Computed values

SrTe3O8 (space group P42/m), C atom occupying an O lattice site (C_O), Wyckoff position 8k (0.19, 0.59, 0.19)
functional: r2SCAN with HSE06 band edges
remark: further charges may be stable
ZPL energy for hole capture by the +1 charge state: 2.20 eV
reorganization energy for hole capture by the q = +1 defect: 0.87 eV
PL peak position for radiative hole capture by the +1 charge state: 1.32 eV
emission FWHM at 300 K for hole capture in charge state +1: 0.67 eV

hexagonal tungsten bronze-type AlF3, interstitial H atom (H_i)
functional: r2SCAN with HSE06 band edges
ZPL energy for hole capture by the 0 charge state: 6.80 eV
reorganization energy for hole capture by the q = 0 defect: 5.06 eV
PL peak position for radiative hole capture by the 0 charge state: 1.74 eV
emission FWHM at 300 K for hole capture in charge state 0: 1.28 eV

CsK2Sb (space group Fm-3m), Sm atom occupying a K lattice site (Sm_K)
functional: r2SCAN+rVV10 with HSE06 band edges
remark: further charges may be stable
ZPL energy for hole capture by the +1 charge state: 1.24 eV
reorganization energy for hole capture by the q = +1 defect: 0.30 eV
mean phonon energy Eph for capture of a hole by the +1 charge state: 11 meV
Huang–Rhys factor (lower bound) for hole capture in the +1 charge state: 27.4
classical hole capture barrier from the configuration coordinate diagram (initial charge +1): 0.72 eV
PL peak position for radiative hole capture by the +1 charge state: 0.93 eV

brannerite-type ZnV2O6 (space group C2/m), Zn monovacancy (v_Zn)
functional: HSE06
zero-phonon line energy E_ZPL for capture of an electron by the defect with charge +3: 3.14 eV
relaxation energy for electron capture in charge state +3: 1.74 eV
mean phonon energy Eph for capture of an electron by the +3 charge state: 49 meV
lower bound to the Huang-Rhys S factor for electron capture at a centre in charge state +3: 35.3
classical NMP barrier (e⁻ capture, initial charge state +3): 0.28 eV
luminescence peak if a centre of charge +3 captures an electron radiatively: 1.40 eV